DFT results

Within r²SCAN, an electron trapped by its own lattice distortion in fresnoite (Ba2O8Si2Ti) is found to have a trapping energy of 1.14 eV, a level depth from the CBM (E_CBM − E) of 2.37 eV, a distortion energy E_dist of 1.23 eV and a hopping barrier of 0.48 eV. Within r²SCAN, strontium orthogermanate (Sr2GeO4) [Pna2_1, no. 33] is found to have a Ge–O nearest-neighbor distance of 1.74 angstrom and a Sr–O nearest-neighbor distance of 2.42 angstrom. Within r²SCAN, the (0 0 1) Mn3Sc2W surface [C2/m, no. 12] (a half-occupied layer of Mn termination above Sc) is found to have a vertical relaxation of surface manganese (negative towards the centre of the slab) of 0.02 angstrom. Within r2SCAN+rVV10 with HSE06 band edges, the point defect Li_i in rock-salt calcium selenide is found to have a transition level ε(+/0) measured from the VBM of 2.92 eV and a transition level ε(+/0) measured down from the CBM of 0.05 eV. the (0 0 1) AlNbO5Sr surface [C2/c, no. 15] (a half-occupied layer of SrAlO termination above O) was studied in r²SCAN, where its E − E_VBM of occupied surface states equals 0.32 eV and its direction-averaged surface stress (tensile positive) equals 2.6 N/m. The point defect N_Sb in half-Heusler RhSbZr was studied in r2SCAN with HSE06 band edges, where its 300 K emission peak width (FWHM) for capture of a VBM hole by the -2 charge state equals 0.23 eV. the (1 1 0) Ag3PdSc4 surface [P4/mmm, no. 123] (Ag3PdSc4 termination above Ag3PdSc4) was studied in r²SCAN, where its direction-averaged surface stress (tensile positive) equals 1.1 N/m. The (100) surface of LaNiO3 [Pnma] (ending in O over LaNiO) was studied in r²SCAN, where its vertical relaxation of surface oxygen (negative towards the centre of the slab) equals -0.27 angstrom.